monoclinic Sn2Ge3 in C2/m, No. 12, indium atom occupying a germanium lattice site (In_Ge) (site 2 of 3), site fraction 1/18 / AM05 (remark: doubtful: it includes the strain energy of another functional's geometry) / substitution energy 0.14 eV
scheelite-type MoCaO4 in I4_1/a, No. 88, titanium atom occupying a calcium lattice site (Ti_Ca), site fraction 1/4 / optPBE-vdW / substitution energy 3.26 eV
tetragonal ZrSc12Mg3 in P4/mmm, No. 123, hafnium atom occupying a scandium lattice site (Hf_Sc) (site 2 of 5), site fraction 1/24 / SevenNet-0 (machine-learned potential) / substitution energy 0.07 eV
rhombohedral Pd5Co in R32, No. 155, ruthenium atom occupying a cobalt lattice site (Ru_Co), site fraction 1/4 / DFT (r2SCAN) / substitution energy 0.46 eV